Calculated properties

We ran r²SCAN on r²SCAN+rVV10 geometries on an O atom (in a molecule with no bond to the surface; bonded to C; accepting 2 H bonds from O) of intact adsorbed benzaldehyde on Si(100)-2×1 surface saturated with H–Si–Si–OH dimers, all oriented the same way within a row (adsorbed at a surface density of 0.85 × 10¹⁴ per cm²) (remark: the surface is metastable, as it has a lower form; at best metastable, as a reacted form is lower; less sure, as electrons probably drifted into a level that the hole pulls down) and found that its Bader charge of O (with the core hole, counting its charge) is -0.71 e and its adsorbate's gain of Bader electrons with the core hole (which overstates the charge transfer) is 0.13.

When a gain peak (mostly the antisymmetric N-H stretch of hydrogen-bonded NH2 bonded to Si) in the infrared difference spectrum (after less before, reacting groups only, field normal to the surface, 20 cm-1 line width) of the step N-H* + RuCp2 → N-Ru(C5H5)* + CpH on β-phase Si₃N₄ (0001) surface with areal densities of 6.0 NH₂/nm² and 6.0 NH/nm² (A_cell = 1.5 nm²) is calculated with r²SCAN+rVV10 (remark: not checked against measurements; the product may have lower forms), the infrared intensity gained (per cell, as that of one line of the same height) is 18 km/mol.

We ran rev-vdW-DF2 on the elementary step CH₃CH₂OH* ⟶ CH₂CH₂OH* + H* on a Rh(111) surface precovered with hexafluoroacetylacetonate at 1.3 nm⁻² (1.57 nm² cell, hfac: hexafluoroacetylacetonate) (remark: this method missed its lab check on clean surfaces' barriers; the clean surface's cell may differ in width) and found that its energy of the transition state less that on the clean surface, both relative to the gas is -0.43 eV.

We ran harmonic transition-state theory on r²SCAN+rVV10//rev-vdW-DF2 on the reaction N2H4* → 2 NH2* on Ir(111) precovered with 2.5 Me-amd per nm² (1.61 nm² cell, Me-amd: N,N'-dimethylacetamidinate) (remark: the same calculation in rev-vdW-DF2 missed its lab check on clean surfaces' barriers) and found that its log10 of the forward rate constant in s⁻¹ (200 °C) is 9.0, its log10 of the forward rate constant in s⁻¹ (300 °C) is 9.6, its log10 of the forward rate constant in s⁻¹ (400 °C) is 10.0 and its log10 of the backward rate constant in s⁻¹ (300 °C, per site at unit coverages) is 0.3.

We ran HSE06//r²SCAN+rVV10 on the removal of one surface atom as Ge(g) on Si₀.₅Ge₀.₅(100) with the buckled-dimer p(2×2) reconstruction, originally bare, with an adsorbed O density of 6.5 atoms nm⁻² (A = 1.23 nm² per surface cell) (remark: not checked against measurements; a rebuilt layer, which a real surface needn't reach; an upper bound; one random arrangement of the alloy) and found that its removal energy (at the easiest site found, with any ligands taken from the surface) is 5.44 eV.

When a Zn atom (with a share of the trapped electrons; neighbours O at 1.94, 1.94 and 2.29 Å; nearest metal In at 2.72 Å; 2.82 Å from the defect) at an O vacancy holding one H (charge -1; as H on metal; the missing O was bonded to 4 In; nearest metals In at 1.7 Å, In at 2.4 Å, In at 2.5 Å, In at 2.5 Å and Zn at 2.8 Å) in amorphous indium-zinc oxide (2:1 In:Zn) is calculated with LAK on r²SCAN geometries (remark: such values missed their lab check; a learned potential made the glass; it may ionize in a larger cell; metals trap two of the electrons, and in HSE06 such forms are almost never as stable as charge +1; includes a lasting rearrangement of the glass), the quadrupole coupling C_Q of ⁶⁷Zn is 30.1 MHz and the field-gradient asymmetry η is 0.22.

We ran RPBE//rev-vdW-DF2 on the reaction Ru(CH3)Cp(CO)2* → Ru(CH3)Cp(CO)* + CO* on Ru(0001) precovered with 10.1 O per nm² (lateral cell area: 1.59 nm²) and found that its energy of the transition state relative to the gas-phase reactant is 1.66 eV and its energy of the transition state less that on the clean surface, both relative to the gas is 2.10 eV.

When an Au dopant on a Si site in 4H-SiC (4H polytype, charge -1, spin 1, on the hexagonal site of Si, about Cs symmetry, nucleus: C with 3 Si at 1.83 to 1.84 Å and 1 Au at 2.14 Å, 2.14 Å from the atom with the most spin, mean of 2 alike) is calculated with DD-PBE0 on HSE06 geometries (remark: the ground state is unsure), the isotropic ¹³C hyperfine coupling a is 17.7 MHz, the axial ¹³C hyperfine coupling b (A∥ = a + 2b) is 14.4 MHz and the net spin on the atom (in its Voronoi cell) is 0.326 electrons.